RbAuBrCl2 (C2/m, #12) by r2SCAN+rVV10 -> electrons per atom (filled shells, Cl 3p) 5.5, band centre from the valence band top (filled shells, Cl 3p) -2.75 eV